Simulation summary

DFT (r2SCAN) run on low-density a-InGaZnO4 model with ρ = 5.53 g·cm⁻³, O vacancy holding one H (charge 0; as H on metal; the missing O was bonded to 3 In and 1 Ga; nearest metals Ga at 1.9 Å, In at 2.3 Å, In at 2.5 Å, In at 2.8 Å and In at 2.9 Å) (remark: not checked against measurements; a learned potential made the glass; this form is never the stable one in HSE06) finished: square root of the second central moment of the full EPR spectrum due to In, Ga and H hyperfine interactions = 565.7 mT, square root of the second central moment of the full EPR spectrum due to In, Ga and H hyperfine interactions without the nucleus contributing most = 6.8 mT, normalized participation ratio of the spin density (~170-atom cell) = 0.027
DFT (r2SCAN) run on α-aluminum oxide, H in an interstitial position, q = +1 (remark: such values missed their lab check) finished: initial-state O 1s core-level binding-energy shift relative to the perfect crystal (single atom 2.6 Å from the defect center, highest value among 3 inequivalent sites at that distance) = 0.60 eV, initial-state O 1s BE shift vs. pristine bulk (one atom, 2.9 Å from defect center) = 0.33 eV, initial-state O 1s core-level binding-energy shift relative to the perfect crystal (single atom 3.2 Å from the defect center, lower value of the 2 inequivalent sites at that distance) = 0.50 eV, initial-state O 1s core-level shift (CLS, binding-energy scale) from pristine bulk for one atom in the shell 3.2 Å from the defect center, higher in value of the shell's 2 site classes = 0.63 eV, initial-state O 1s BE shift vs. pristine bulk (one atom, 3.7 Å from defect center) = 0.52 eV